[MACE-MPA-0 (machine-learned potential)] Hf2Ti2C (P-3m1) (remark: without LO-TO splitting): highest-frequency Γ mode without LO–TO splitting = 458 cm⁻¹
[DFT (r2SCAN)] HgGa4Sb4Te (R3m), -2% uniaxial strain along [11-20] (remark: doubtful: differences from other cells or methods may come from unequal k-meshes, smearings or other settings; without LO-TO splitting): highest-frequency Γ mode without LO–TO splitting = 223 cm⁻¹